[r2SCAN+rVV10] pristine (0001) facet of hexagonal-phase La2O3, surface O atom (bonded to 5 La; 2.0 Å below the adsorbate-free surface's top heavy atom) beside the adsorbed product of the step HfCl4 → HfCl3* + Cl*, coverage 0.83 per nm² (remark: the product may have lower forms): shortest bond length O-La = 2.35 Å, longest bond length O-La = 3.02 Å